Calculated properties

Within LAK on r2SCAN geometries, a Zn atom (with a share of the trapped electrons; neighbours O at 1.95, 2.00 and 2.14 Å; nearest metal Zn at 2.48 Å; 3.54 Å from the defect) at interstitial H (charge -1; as a hydroxyl; nearest metals Zn at 2.3 Å, In at 2.4 Å, Zn at 2.4 Å, Zn at 2.5 Å and Zn at 2.8 Å) in amorphous InGaZnO4 (remark: such values missed their lab check; a learned potential made the glass; it may ionize in a larger cell; metals trap two of the electrons, and in HSE06 such forms are almost never as stable as charge +1; includes a lasting rearrangement of the glass) is found to have a ⁶⁷Zn quadrupolar coupling constant C_Q of 20.1 MHz and an asymmetry parameter η of the electric field gradient tensor of 0.68.